Calculated properties

Calculations on a Zn atom (bonded to 4 O; 3.26 Å from the defect) at an O vacancy (charge 0; the missing O was bonded to 1 In and 2 Ga; nearest metals Ga at 1.5 Å, In at 1.9 Å, Ga at 2.7 Å, Zn at 3.2 Å and Zn at 3.3 Å) in low-density a-InGaZnO4 model with ρ = 4.75 g·cm⁻³ with r²SCAN (remark: such values missed their lab check; a learned potential made the glass) yield a ⁶⁷Zn NMR quadrupolar coupling parameter C_Q of 22.1 MHz and an asymmetry parameter η of the electric field gradient tensor of 0.75.